Calculated properties

## thermal ALD of HfSi on Si-terminated HfSi(210) (axes b < c < a) from HfCpCl3, then Si3H8, doses: 10 Pa for 2 s then 100 Pa for 10 s, with 5 s purges
a mean-field microkinetic model on optB88-vdW//rev-vdW-DF2 (worse than guessing on published processes) results
remark: this model missed its lab check; the model has no sink for the precursor's carbon, so any that stays limits growth; no growth of HfSi, with solid SiC favoured; that may be false, as this functional puts deposition too far uphill
net growth per cycle of hafnium at a deposition temperature of 100 °C: 0.00 atoms/nm²
net growth per cycle of silicon at a deposition temperature of 100 °C: 0.00 atoms/nm²
net growth per cycle of hafnium at a deposition temperature of 200 °C: 0.00 atoms/nm²
net growth per cycle of silicon at a deposition temperature of 200 °C: 0.00 atoms/nm²